gas-phase oxidative addition Rh(C2H4)2(acac) + SiH2Cl2 → RhH(SiHCl2)(C2H4)2(acac), acac: acetylacetonate by ωB97X-D3(BJ) (remark: a species has a lower, rearranged form) → Hirshfeld charge on Rh in the product 0.33 e
vapor-phase oxidative addition (OA) step RhH(PF3)3 + SiH4 → RhH2(SiH3)(PF3)3 by ωB97X-D3(BJ) → Hirshfeld charge on Rh in the product 0.03 e